First-principles data

AlN, Be(Al) center, charge 0, spin 1/2, about C3v symmetry, nucleus: Al with 4 N at 1.88 to 1.91 Å, 3.75 Å from the atom with the most spin, mean of 6 alike
functional: DD-PBE0 on HSE06 geometries
remark: the isotropic part lacks core polarization
²⁷Al Fermi contact coupling A_iso: -0.87 MHz
²⁷Al anisotropic hyperfine constant b (A∥ = a + 2b): 0.35 MHz

alpha-Al₂O₃ (No. 167), La(Al)–Zn(Al), charge 0, spin 1/2, about C1 symmetry, nucleus: Al with 6 O at 1.85 to 1.96 Å, 1.9 Å from the atom with the most spin
functional: r2SCAN on HSE06 geometries
remark: the isotropic part lacks core polarization
²⁷Al Fermi contact coupling A_iso: -11.9 MHz
²⁷Al anisotropic hyperfine constant b (A∥ = a + 2b): 1.67 MHz